Formula	Symmetry	System	Functional	Work function Φ [eV]
Pd₂Mg₅	P6₃/mmc, hexagonal	(112̄0)-oriented surface	r2SCAN	3.76
Zr₈O₃N₂	R3̄m, rhombohedral	(011̄5)-oriented surface	r2SCAN	3.29